Bi3SSb3Se8, sheet by PBE+D3(BJ) (remark: doubtful: it includes the strain energy of another functional's geometry) => mixing enthalpy ΔH_mix with respect to BiSbS3 and BiSbSe3 in the same 2D structure -3.423 meV atom⁻¹